crystal & system & theory & remark & molecular adsorption energy (negative if bound) [eV] \\
\hline
amorphous SiO2 with 4.1 OH per nm² & tricarbonyl(trimethylenemethane)ruthenium adsorbed on a full inhibitor layer of 2,2,6,6-tetramethyl-3,5-heptanedione (enol) (bound by Hthd + OH* → C11H19O2* + H2O; 1.4 per nm²), less one molecule per cell,, 1.45 nm² cell & optB88-vdW//r²SCAN+rVV10 & not checked against measurements; one patch of a glass that a learned potential made; the slab has a lower form & -1.03 \\